Computed values

Task: estimate the revTPSS result for ordered CdAl₁.₅In₀.₅O₄ (#166) (remark: doubtful: it includes the strain energy of another functional's geometry).
Answer: energy of mixing from CdIn2O4 and CdAl2O4 in the Fd-3m structure 16.55 meV/atom